{"formula": "Y2TlInO2Se2", "sg": "No. 25", "case": "1/1 SL", "xc": "PBE", "volume per atom [Å3/atom]": 29}
{"formula": "FeCoPd", "sg": "No. 156", "xc": "EAM (force field)", "volume per atom [Å3/atom]": 13}